Simulation summary

Formula & Symmetry & Theory & Remark & Formation energy [eV per atom] \\
\hline
monoclinic C₇H₄Br₂S & No. 11 & HSE06+D3(BJ) & - & 0.12 \\
tetragonal MgNa₂SnSe₄ & No. 82 & PET-MAD-S 1.6 (machine-learned potential) & - & -1.07 \\
Rh3Zn2 & R-3m & MACE-MPA-0 (machine-learned potential) & - & -0.07 \\
trigonal WTa₃Co₇Cu & No. 156 & DFT (PBEsol) & - & -0.14 \\
TiIr2Al & Fm-3m & DFT-LDA & - & -0.95 \\
orthorhombic Pd₅AuIn₄ & No. 71 & MACE-MPA-0 (machine-learned potential) & - & -0.38 \\
KMgIrCl6 & P312 & PET-MAD-S 1.6 (machine-learned potential) & - & -1.56 \\
tetragonal NbAg₃ & No. 129 & MS-B86bl & doubtful: it includes the strain energy of another functional's geometry & 0.05 \\
tetragonal CoAg₇ & No. 139 & DFT (PBEsol) & - & 0.19 \\
tetragonal Mg₃TiRh₄ & No. 123 & DFT-LDA & doubtful: it includes the strain energy of another functional's geometry & -0.63 \\
monoclinic MgHg₂S₃ & No. 9 & PET-OMat-S (machine-learned potential) & - & -0.55 \\
Hf2Ti2Cd2AlGa & Pmm2 & SevenNet-0 (machine-learned potential) & - & -0.28 \\